First-principles data

When a neutral O vacancy (site 2 of 6) in Al3GaO6 in Cm (40-atom cell, from the pure elements) is calculated with r²SCAN, the ΔEf is 6.8 eV.